| Compound | Case | Theory | Remark | Result |
|---|---|---|---|---|
| cubic boron nitride | interstitial C atom, -1 charge state with 1 unpaired e⁻ | HSE | from a small supercell, whose images affect the defect strongly | on-site force constant of C (softest direction) 14.0 eV/Å²; on-site force constant of C (intermediate direction) 64.8 eV/Å²; on-site force constant of C (stiffest direction) 82.7 eV/Å² |
| zinc blende ZnSe | C replacing Zn, charge-neutral | r²SCAN | - | on-site force constant of C (in any direction) 6.0 eV/Å² |